First-principles data

With r2SCAN+rVV10, we obtain for pseudomorphic Rh on Cu(100) (1 monolayer) (remark: a stack has a lower form in a 2×2 cell) a work function of 5.33 eV, a shortest distance from the first layer to substrate Cu of 2.63 Å, a Bader charge per atom of the first layer of -0.12 e, a magnitude of the top layer's Hirshfeld spin moment per atom of 0.88 μB and a top layer's d-band centre relative to the Fermi level of -1.92 eV.

Calculations on CH3C on IrAl(110) with mixed Al/Ir termination (A = 1.02 nm²) with rev-vdW-DF2 yield a work function (9.8 per nm²) of 3.60 eV and a mean Bader charge per adsorbate (9.8 per nm²) of -0.78 e.

With rev-vdW-DF2, we obtain for an adlayer of tmeda on Si-terminated CoSi2(111) (1.12 nm² cell, tmeda: tetramethylethylenediamine) a work function (0.9 per nm²) of 3.22 eV, a mean Bader charge per adsorbate (0.9 per nm²) of 0.00 e, a work function (1.8 per nm²) of 3.13 eV, a mean Bader charge per adsorbate (1.8 per nm²) of -0.04 e, a work function (2.7 per nm²) of 2.53 eV and a mean Bader charge per adsorbate (2.7 per nm²) of -0.05 e.

Calculations on I/Pt(111) with 3.7 I atoms nm⁻² adsorbed on the originally clean surface (cell area 0.80 nm²) with r2SCAN+rVV10 (remark: r2SCAN+rVV10's magnetism here may be an artefact; this method missed its lab check on level shifts) yield a work function of 4.49 eV and a change in work function from the unmodified surface of -1.31 eV.

With DFT (r2SCAN), we obtain for an unsupported (111) film with a thickness of 1.24 nm, made of copper (Cu) (Fm-3m) (slab of 6 atomic layers, ordered F adlayer (9 atoms/nm²) on the top surface) (remark: this method missed its lab check on elements' work functions) a work function (mean of the top and bottom faces) of 5.70 eV.

With r2SCAN+rVV10, we obtain for initially bare Al(111), after adsorbing 1.2 I per nm² (0.83 nm² cell) (remark: this method missed its lab check on level shifts) a work function of 4.42 eV and a change in work function from the unmodified surface of 0.23 eV.

With r2SCAN+rVV10, we obtain for one Pb atom on free-standing graphene with a divacancy whose 4 rim atoms are replaced by N (where it lands, in a periodic sheet of 70 atoms) a work function (on the atom's side) of 3.91 eV.

Calculations on one Sr atom on free-standing graphene with a V1 defect (single C vacancy) (adatom at its adsorption site, supercell with 71 sheet atoms) with r2SCAN+rVV10 yield a work function (on the atom's side) of 2.79 eV.

Calculations on C adlayer on IrSi(011) with Si termination, indexed with b < a < c (A = 1.57 nm²) with rev-vdW-DF2 (remark: the surface itself rearranges; lies above a mixture of thinner and denser layers in rev-vdW-DF2) yield a work function (7.6 per nm²) of 4.80 eV and a mean Bader charge per adsorbate (7.6 per nm²) of -1.33 e.

Calculations on CH3C(ads) on Mo(111) (A = 1.2 nm²) with rev-vdW-DF2 yield a work function (8.3 per nm²) of 3.18 eV and a mean Bader charge per adsorbate (8.3 per nm²) of -0.92 e.

With r2SCAN+rVV10, we obtain for a coherently strained Ag film on bare TiC(100) (3-ML overlayer) a work function of 4.40 eV, a shortest distance from the first layer to substrate C of 2.23 Å, a Bader charge per atom of the first layer of -0.01 e, a magnitude of the top layer's Hirshfeld spin moment per atom of 0.00 μB and a top layer's d-band centre relative to the Fermi level of -4.12 eV.

Calculations on the (0001) surface of ruthenium with a quarter monolayer of oxygen in a (2×2) array of hcp hollows, following uptake of 4.0 chlorine atoms per square nanometer (cell area 1.01 nm²) with rev-vdW-DF2//r2SCAN+rVV10 (remark: a rebuilt layer, which a real surface needn't reach; r2SCAN+rVV10 missed its lab check on level shifts) yield a work function of 5.35 eV and a change in work function from the unmodified surface of -0.09 eV.

Calculations on a suspended 0.85 nm diameter [111]-oriented nanowire of nickel monoaluminide (NiAl) (Pm-3m) (24 atoms per unit cell, composition Al12Ni12) with PBEsol on rescaled r2SCAN geometries (remark: this method missed its lab check on elements' work functions) yield a work function of 4.63 eV.

Calculations on an unsupported (100) film with a thickness of 0.77 nm, made of iridium (Ir) (Fm-3m) (slab of 4 atomic layers, ordered H adlayer (6.7 atoms/nm²) on the top surface) with DFT (r2SCAN) (remark: this method missed its lab check on elements' work functions) yield a work function (mean of the top and bottom faces) of 5.66 eV.

With RPBE on rescaled r2SCAN geometries, we obtain for an unsupported (0001) film with a thickness of 0.63 nm, made of vanadium disilicide (VSi2) (P6_222) (3-layer slab) (remark: this method missed its lab check on elements' work functions) a work function of 3.96 eV.

With RPBE on rescaled r2SCAN geometries, we obtain for a free-standing 1.02 nm diameter [110] nanowire of NiSi2 (Fm-3m) (24 atoms per repeat, as Ni8Si16) (remark: this method missed its lab check on elements' work functions) a work function of 4.66 eV.

With rev-vdW-DF2, we obtain for CH3C overlayer on CsCl-structured RuSi(110) with both Ru and Si exposed (A = 0.97 nm²) a work function (9.3 per nm²) of 3.81 eV, a mean Bader charge per adsorbate (9.3 per nm²) of -1.21 e, a work function (10.3 per nm²) of 3.43 eV and a mean Bader charge per adsorbate (10.3 per nm²) of -1.02 e.

Calculations on initially bare cubic TaN(100) with 7.8 N per nm² removed and 3 F put in place of each (cell area 0.77 nm²) with r2SCAN+rVV10 (remark: a rebuilt layer, which a real surface needn't reach; r2SCAN+rVV10's magnetism here may be an artefact; the slab may be too thin; the starting surface has a lower form) yield a work function of 5.46 eV and a change in work function from the unmodified surface of 2.34 eV.

With r2SCAN+rVV10, we obtain for a single Cs atom on free-standing graphene with an O-doped divacancy (4 rim C atoms replaced by O) (adatom at its adsorption site, supercell with 70 sheet atoms) a work function (on the atom's side) of 2.56 eV.

Calculations on a fully strained (unrelaxed in-plane) epitaxial Ta layer on Rh(100) (coverage of 1 monolayer) with r2SCAN+rVV10 yield a work function of 5.07 eV, a shortest distance from the first layer to substrate Rh of 2.75 Å, a Bader charge per atom of the first layer of 0.47 e, a magnitude of the top layer's Hirshfeld spin moment per atom of 0.00 μB and a top layer's d-band centre relative to the Fermi level of 0.84 eV.

With rev-vdW-DF2, we obtain for PF3 on CoSi(100) with mixed Co/Si termination (A = 1.17 nm²) (remark: at best metastable in rev-vdW-DF2; a forced packing, past saturation) a work function (6.0 per nm²) of 5.58 eV and a mean Bader charge per adsorbate (6.0 per nm²) of -0.05 e.

With rev-vdW-DF2, we obtain for Si-terminated C49-TiSi2(021) (unit cell with a < c < b) with an adsorbed layer of NH3 (A = 1.36 nm²) (remark: at best metastable in rev-vdW-DF2) a work function (5.2 per nm²) of 2.33 eV and a mean Bader charge per adsorbate (5.2 per nm²) of -0.09 e.

Calculations on bare TiN(111), ending in Ti (cell area 0.93 nm²) with rev-vdW-DF2//r2SCAN+rVV10 (remark: its electronic state is in doubt) yield a work function of 4.70 eV.

Calculations on single Li atom on free-standing ML 1H-TaS2 with one empty S column (adatom at its adsorption site, supercell with 46 sheet atoms) with rev-vdW-DF2 yield a work function (on the atom's side) of 5.39 eV.